wurtzite AlN (P63mc), Sc on Al's site next to Zr on Al's site, charge -1, spin 1, about Cs symmetry, nucleus: N with 2 Al at 1.80 Å, 1 Zr at 2.09 Å and 1 Sc at 2.12 Å, 2.09 Å from the atom with the most spin
functional: hybrid DFT (HSE06)
¹⁴N isotropic hyperfine coupling constant: -2.54 MHz
dipolar hyperfine coupling T of ¹⁴N (A∥ = A_iso + 2T): -0.83 MHz
N↑ − N↓ in the atom's Voronoi cell: 0.085 electrons
net s-electron spin within the atom's projector augmented-wave sphere: -0.002 electrons
p-orbital spin population in the atom's PAW sphere: 0.001 electrons